Mo_i migration in diamond-cubic Ge (+1 charge state, unpaired electrons: 1) was studied in RPA+ on HSE06's orbitals (remark: The search reached its limit of time before it had tried every likely hop, so a lower path is likelier than usual; The program warned of excitonic_instability at the lowest form or on the highest hop, so an electronic state may not be the lowest; If the spin changes on the way, to 3 unpaired electrons, the barrier in r2SCAN could be as low as 0.68 eV; If the spin changes on the way, to 5 unpaired electrons, the barrier in r2SCAN in the smaller cell could be as low as 0.83 eV; The program warned of gap_may_close), where its three-dimensional diffusion barrier equals 1.23 eV.
A H interstitial defect in Y2(CO3)3 (No. 199) was studied in HSE06, where its transition level (+/-) above Ev equals 4.17 eV and its transition level (+/-) below Ec equals 3.56 eV.
Interstitial S in 4H-ZnS (P63mc) (in the growth that favours it most) was studied in r2SCAN with HSE06 band edges, where its defect formation energy ΔHD,q (q = +2, EF = EV) equals 1.57 eV, its defect formation energy ΔHD,q (q = +1, EF = EV) equals 1.60 eV, its defect formation energy ΔHD,q (q = 0, EF = EV) equals 2.26 eV and its defect formation energy ΔHD,q (q = -2, EF = EV) equals 8.47 eV.
C13H10CuN2O4 (No. 4) was studied in r2SCAN+rVV10, where its monolayer total magnetic moment equals 1 μB per formula unit, its single-layer thickness (outermost atoms, center to center) equals 13.83 Å, its bulk layer spacing d equals 14.20 Å and its shortest interlayer contact equals 2.27 Å.
The Al–Si complex (Al_Si–Si_Hf) in hafnon (HfSiO4) was studied in r²SCAN (remark: Al_Si–Si_Hf(+1) can rearrange into a lower defect; Al_Si–Si_Hf can rearrange into a lower defect; the host may rearrange around Al_Si–Si_Hf(+1); the host may rearrange around Al_Si–Si_Hf(+2)), where its double donor level (2+/+) above Ev equals -0.57 eV.
Within r²SCAN, the (10-10) BaCu2GeS4 surface (No. 152) (S-terminated, with Cu, S and BaGe beneath, from the bulk band edges) is found to have an EA of 3.25 eV.
B_i migration in ordered crystalline InGaZnO4 (+3 charge state) was studied in HSE06, where its migration energy barrier along the [0 1 0] direction equals 1.29 eV.
V on Zn's site in chalcopyrite ZnGeAs2 (I-42d) was studied in r2SCAN with HSE06 band edges, where its donor level (+/0) above Ev equals 0.62 eV and its donor level (+/0) below Ec equals 0.41 eV.